formula; symmetry; system; method; remark; result
LiMgP; R3̄m; -; WC; -; hole conductivity effective mass (directional harmonic mean) 0.417 m₀
Y₃PdZn₂; P4/mmm; -; PBEsol; without LO-TO splitting; highest optical phonon frequency at Γ 175 cm^-1
Al₅As₂Sb₃; R3̄m; -3% biaxial strain in the (11-20) plane; HSE06; -; cell volume per atom 20.5 Å^3/atom
Ca₂N₂F; C2/c; +2% biaxial strain in the (001) plane; optB86b-vdW; -; mean density of states in a window of roughly ±0.2 eV centred on EF 0.283 states/eV per atom
AgIn₂PSe₂; I4̄m2; -; HSE06; -; lowest q = 0 optical phonon frequency ν_opt (minus sign if imaginary) 35.73 cm^-1
Mg₂HgZnTe₄; R3m; -; r2SCAN+D3(BJ); -; cell volume per atom 32.3 Å^3/atom
Mg2Y3Li; P4/mmm; -; MACE-MPA-0 (machine-learned potential); -; "isotropic shear modulus μ (Hill approximation) 24.26 GPa; Young's modulus (Voigt–Reuss–Hill average) 59.75 GPa; C11 56.91 GPa; C12 25.46 GPa; C13 28.09 GPa; C33 56.51 GPa"
InAlPSb; P3m1; -; HSE06; -; calculated band gap 0.74 eV
Pb₃HgS₄; P4/mmm; -; PET-OMat-S (machine-learned potential); -; lowest q = 0 optical phonon frequency ν_opt (minus sign if imaginary) -46.03 cm^-1
Cs₄Ag₂TaNbSe₈; F222; -; rev-vdW-DF2; -; hole conductivity effective mass (directional harmonic mean) 1.364 m₀
Sc₃InN₄; I4/mmm; +2% uniaxial strain along [001]; r2SCAN; -; "strain-induced change in total energy 3.819 meV/atom; uniaxial tensile stress (negative in compression) 5.282 GPa"
IrBiS; Pca21; -; PET-OMAD-S (machine-learned potential); -; cell volume per atom 19.3 Å^3/atom
LuAl; Pm3̄m; -; r2SCAN+SOC; -; cell volume per atom 21.2 Å^3/atom
MgAu₃B; Pm3̄m; -; MACE-MPA-0 (machine-learned potential); -; bulk modulus K 106 GPa
CdRuF6; R-3; -; r2SCAN; doubtful: the run may have ended in a false, metastable or unconverged electronic or spin state; lowest q = 0 optical phonon frequency ν_opt (minus sign if imaginary) -988.1 cm^-1
Al₃PAs₂; P3m1; -; PET-OMAD-S (machine-learned potential); -; heat of formation -0.47 eV atom⁻¹